Calculated properties

PtB26N27 (P1) by r2SCAN+rVV10 -> K_0 135 GPa
BaCaZnP2 (Cmc2_1) by the study of doping limits (r2SCAN+rVV10, against HSE06's band edges) -> n-type doping limit below the conduction band minimum -0.38 eV, E_F − E_V at the p-type doping limit -0.33 eV
maricite-type AgMnVO4 by r2SCAN+U -> magnetization M 0.0 Bohr magnetons per atom
Ta5Nb2W5 (C2/m) by DFT-r2SCAN -> cell volume per atom 17 Å³ per atom
Ba2OTe (P4/nmm), (001) slab by DFT-r2SCAN -> γ_surf 0.2 J/m2
MoNCl3 (P-1) by DFT-HSE06 -> computed smallest direct gap 2.75 eV
ScMg2 (Cmcm) by DFT-r2SCAN (remark: the magnetic order is undecided) -> maximum local magnetic moment 0.12 Bohr magnetons, magnetic polarization J 0.03 T, absolute DOS spin polarization at E_F 2 %, energy advantage of parallel spin alignment over the best alternative arrangement 1 meV per magnetic atom
antifluorite Li2Se (Fm-3m) by DFT-r2SCAN -> density 2.87 g/cm^3, energy relative to competing phases -334 meV/atom; vs expt.: density 2.91 g/cm³
Mn3Ni7Ge2 (I4/mmm) by DFT-r2SCAN -> magnetization M 1.3 Bohr magnetons per atom
eulytite-type Bi4Ge3O12, (110) slab by DFT-r2SCAN -> ionization potential (IP) 6.6 eV
ZnC2S2O6F6 (R-3) by HSE06+D3 -> computed band gap 8.1 eV
Ti3Cu4Ga4 (Immm) by DFT-r2SCAN -> K_0 134 GPa